[r²SCAN] ScPt2Al2 in P21/m: ε′(633 nm) = 0.67, ε″(633 nm) = 20
[r²SCAN] HoRu3B2 in P6/mmm: ε′(633 nm) = -4.8, ε″(633 nm) = 16